B in place of Al at the 180° domain wall on (11-20) in wurtzite AlN (the armchair inversion boundary, charge 0, one defect per 107 Å² of wall) was studied in r2SCAN+rVV10, where its distance from B to its nearest bonded neighbor at the lowest-energy domain-wall site equals 1.64 Å, its Bader partial charge of the boron atom at its most favorable site at the domain wall equals 2.20 e, its smallest B bond length, lower-energy domain equals 1.66 Å and its Bader charge of B in its preferred domain equals 2.18 e.
Within r2SCAN+rVV10, B in place of Al paired with O in place of N at the 180° domain wall on (11-20) in wurtzite AlN (the armchair inversion boundary, charge +1, defect at (0.333, 0.667, 0) and (-0.333, 0.333, 0) of the non-polar parent's cell, one defect per 107 Å² of wall) is found to have a distance from B to its nearest bonded neighbor at the lowest-energy domain-wall site of 1.51 Å, a Bader partial charge of the boron atom at its most favorable site at the domain wall of 2.27 e, a distance from O to its nearest bonded neighbor at the lowest-energy domain-wall site of 1.80 Å, a Bader partial charge of the oxygen atom at its most favorable site at the domain wall of -1.75 e, a smallest B bond length, lower-energy domain of 1.53 Å and a Bader charge of B in its preferred domain of 2.26 e.